1. magnesium mercury selenide (Mg3HgSe4) (space group Pmn2_1), Li_Mg center, site 4b at 0.25 0.33 0.5: r2SCAN+rVV10 with HSE06 band edges (remark: further charges may be stable) zero phonon line (electron capture at charge 0) 1.98 eV, relaxation energy (electron capture at charge 0) 0.59 eV, mean phonon energy (electron capture at charge 0) 25 meV, lower bound on the Huang Rhys factor (electron capture at charge 0) 24.0, classical barrier to nonradiative capture (electron capture at charge 0) 0.80 eV, emission peak if radiative (electron capture at charge 0) 1.38 eV